Simulation summary

monoclinic MoRu2 [C2/m], uniaxially strained by +3% along [100], zero transverse strain
functional: GGA-PBEsol
density of states within about 0.2 eV of the Fermi level: 0.854 states/eV per atom
energy relative to the unstrained cell: 19.57 meV/atom
uniaxial stress, positive in tension: 14.34 GPa